DFT results

BEEF-vdW run on WPt5Cu4 (P4/mmm, No. 123), (110) face, 7.8 Å thick layer finished: work function = 5.29 eV
DFT (PBEsol) run on ordered BaAg2Sn1.5Ge0.5 (P-4m2, No. 115), neutral Ag-on-Sn antisite defect (Ag(Sn)) (4-fold site), 30 atoms per supercell, pure elements as reference finished: defect formation energy = 0.81 eV
rev-vdW-DF2 run on BaNi2SnSb (P4/nmm, No. 129) finished: density of states within about 0.4 eV of the Fermi level = 0.734 states/eV per atom
PBEsol+DMFT run on Ti5C4O (Immm, No. 71), (001) face, 15.2 Å thick layer finished: largest lasting moment of a d shell in the paramagnet = 0.083 μB, largest instantaneous moment of a d shell = 1.539 μB, mass enhancement of the quasiparticles = 1.141